Computed values

GaBiAg₂O₄ (P3̄m1)
functional: DFT (LDA)
min. optical phonon freq. at Γ (imag. as negative): 11.44 1/cm

SnAl₂CdO₆ (P3̄m1), +0.75% biaxial strain in the (0001) plane
functional: rev-vdW-DF2
min. optical phonon freq. at Γ (imag. as negative): 58.34 1/cm

IrSi (P2₁3), -0.5% uniaxial strain along [001]
functional: DFT-PBEsol
min. optical phonon freq. at Γ (imag. as negative): 115.5 1/cm

Pb₂Si₃CGe₄ (R3m)
functional: PET-MAD-S 1.6 (machine-learned potential)
min. optical phonon freq. at Γ (imag. as negative): 23.66 1/cm

Sr3PbF8 (Pm-3m)
functional: DFT-PBE
min. optical phonon freq. at Γ (imag. as negative): 81.41 1/cm
one-third of the trace of the high-frequency dielectric tensor: 2.474
mean long-wavelength refractive index: 1.573
optical birefringence (extraordinary minus ordinary): 0.000

Zr₃Hf₃CN₅ (Cm)
functional: PET-MAD-S 1.6 (machine-learned potential)
min. optical phonon freq. at Γ (imag. as negative): 128.4 1/cm

WHfO₅ (Pmm2)
functional: PET-OMat-S (machine-learned potential)
min. optical phonon freq. at Γ (imag. as negative): -138.2 1/cm

VS2, sheet
functional: DFT-PBE
min. optical phonon freq. at Γ (imag. as negative): 197.7 1/cm

Ru₅Nb₃TaTi (Pm)
functional: SevenNet-l3i5 (machine-learned potential)
min. optical phonon freq. at Γ (imag. as negative): 28.76 1/cm

SnPbAs₂ (R3m)
functional: DFT (LDA)
min. optical phonon freq. at Γ (imag. as negative): 33.66 1/cm

Ga₂FeGd (Cmmm)
functional: PET-OMat-S (machine-learned potential)
min. optical phonon freq. at Γ (imag. as negative): 57.28 1/cm

MgGeN₂ (R3̄m)
functional: DFT-PBEsol
min. optical phonon freq. at Γ (imag. as negative): 213.1 1/cm
one-third of the trace of the high-frequency dielectric tensor: 6.226
mean long-wavelength refractive index: 2.495
optical birefringence (extraordinary minus ordinary): -0.205